First-principles data

compound & space group & functional & remark & result & experiment \\
\hline
Cd/CdSe(000-1) Schottky contact & - & r2SCAN meta-GGA & - & interface energy 0.302 J/m² & - \\
AuTc on amorphous HfSiO4 & - & r2SCAN meta-GGA & a learned potential made the glass; this method failed a lab check: effective work function on HfO₂ & effective work function 4.86 eV & - \\
HoHg(110) (Pm-3m)/HgCdTe2(112) (P-4m2) [zincblende (110)] interface & - & r²SCAN+rVV10 & this method failed a lab check: work of separation & work of separation 1.53 J/m² & - \\
rock-salt ZnO & Fm-3m & r²SCAN+rVV10 & - & calculated band gap 1.58 eV & ZnO (hexagonal): band gap = 3.2 eV (300 K, direct) \\
NaBiO3(0001) (R-3)/MoS2(0001) (P63/mmc) interface & - & r²SCAN+rVV10 & - & work of separation 0.327 J/m²; shortest distance across 2.99 Å; interface dipole -0.693 eV & - \\
Al(100) (Fm-3m)/In6WO12(11-20) (R-3) interface, coincidence cell 2 & - & r²SCAN+rVV10 & this method failed a lab check: work of separation & work of separation 2.08 J/m² & - \\
BN(110) (F-43m) deposited on V2O5(001) (P21/m) & - & r²SCAN+rVV10 with HSE06 band edges & - & valence offset (film less substrate) 1.53 eV; conduction offset (film less substrate) 4.49 eV & - \\
NbRhSb & Pnma & r²SCAN+rVV10 & - & largest atomic moment 0.55 μB; magnetisation 0.00 T; size of the spin polarisation at Fermi level 0.00 %; lead of parallel spins over the best other order -12 meV per magnetic atom & - \\